(11-20)-oriented RhCu₃Al₆ surface in P3m1, 8.3 Å film
functional: HSE06
vacuum work function: 4.7 eV

W2Mo5 in I4/mmm, (001) surface, 11.0 Å film
functional: rVV10
remark: doubtful: it includes the strain energy of another functional's geometry
surface energy per unit area: 3.6 J/m^2

Fe3S in I-4
functional: HISS
calculated bandgap energy: 0.0 eV

ZrTaCoSi₂ in I-4m2
functional: HSE12s
calculated bandgap energy: 0.0 eV

TiCu2Ge in P4/mmm, neutral B interstitial, 32-atom cell
functional: r2SCAN
N(E) within ~0.4 eV of EF: 0.462 states/eV per atom

Ca2Ag in I4/mcm, (101) surface, 12.2 Å film
functional: PBEsol
vacuum work function: 2.9 eV

Ca₂HfIr₃ in P6₃/mmc
functional: PBEsol
remark: without LO-TO splitting
highest phonon wavenumber at q = 0 (without LO–TO splitting): 255 1/cm

ordered InTe₀.₃₇₅Se₀.₅S₀.₁₂₅ in Pm, neutral antisite S on the Te sublattice (STe) (site 1 of 3), 32-atom cell, from the pure elements
functional: PBEsol
remark: doubtful: it includes the strain energy of another functional's geometry
defect formation energy: -0.5 eV

(010)-oriented ordered Cd₀.₂Hg₀.₄Zn₀.₄Te surface in R3m, 8.9 Å film
functional: SevenNet-0 (machine-learned potential)
surface energy per unit area: 0.1 J/m^2

Sc2GaSn3 in I41/amd, (001) surface, 15.1 Å film
functional: HISS
vacuum work function: 4.1 eV

(010)-oriented Fe₂P₂O₇ surface in C2/m, 12.0 Å film
functional: r2SCAN
avg. NN distance rNN: 1.621 Å
film thickness (nucleus to nucleus): 10.72 Å
shortest nearest-neighbor distance: 1.513 Å

LiRuBi₂O₆ in P2₁/c, neutral antisite Bi on the Li sublattice (BiLi), 40-atom cell, from the pure elements
functional: vdW-DF2
remark: not the ground state; doubtful: it includes the strain energy of another functional's geometry
defect formation energy: 5.3 eV

Fe7Co in Fm-3m
functional: RPA@PBEsol
remark: doubtful: it includes the strain energy of another functional's geometry
ΔEf: 0.3 eV/atom

GeBiSbTe₄ in Pm, sheet, 1 layer
functional: HSE06
calculated direct gap Eg,dir: 0.803 eV
experiment: bulk GeBiSbTe4 (trigonal, R-3m): band gap = 0.2 eV

SrCd₂Ge₂ in I4/mmm
functional: PET-OMAD-S (machine-learned potential)
ΔEf: -0.3 eV/atom

1T-TiTe₂ in P-3m1, Bi-for-Te substitution (BiTe), 1 in 18
functional: HSE06+D3(BJ)
N(E) within ~0.4 eV of EF: 0.285 states/eV per atom

β-PbO in Pbcm
functional: MVS
remark: doubtful
directionally averaged hole effective mass (harmonic mean): 3.342 mₑ

CuGa₂AsS₂ in I-4m2, Ge-for-Ga substitution (GeGa), 1 in 10
functional: HSE06
remark: doubtful
calculated widest band gap in the vicinity of the Fermi level: 0.726 eV
total magnetic moment per cell: 0.000 μ_B
maximum local spin moment: 0.000 μ_B

Y₃PtAl₃Si₂ in P-62m
functional: HSE06
remark: doubtful: it includes the strain energy of another functional's geometry
ΔEf: -1.0 eV/atom

Zn₆SSe₂Te₃ in P3m1, neutral interstitial Zn (Znᵢ), 36-atom cell
functional: HSE06
calculated widest band gap in the vicinity of the Fermi level: 1.490 eV
calculated gap between the highest occupied and lowest unoccupied levels: 1.490 eV

Pd₂Si in P31m, Ge-for-Pd substitution (GePd) (4-fold site), 1 in 18
functional: PBEsol
ΔE_sub: 2.8 eV

(100)-oriented Na₂MgSnSe₄ surface in I-4, 13.8 Å film
functional: HISS
remark: doubtful: it includes the strain energy of another functional's geometry
surface energy per unit area: 0.3 J/m^2

Ba₂SrIn₂As₄ in P-1, Sb-for-As substitution (SbAs) (3-fold site), 1 in 16
functional: PBEsol
ΔE_sub: 0.3 eV

(100)-oriented TiW₃N₄ surface in Imm2, 4.3 Å film
functional: r2SCAN+D3(BJ)
surface energy per unit area: 3.3 J/m^2